1. bond-breaking step MoO₂Br₂* → MoOBr₂* + O* on silicon-precovered molybdenum (321), 5.4 Si nm⁻², 1.11 nm² cell: RPBE//rev-vdW-DF2 energy of the transition state relative to the gas-phase reactant -1.57 eV, energy of the transition state less that on the clean surface, both relative to the gas 2.62 eV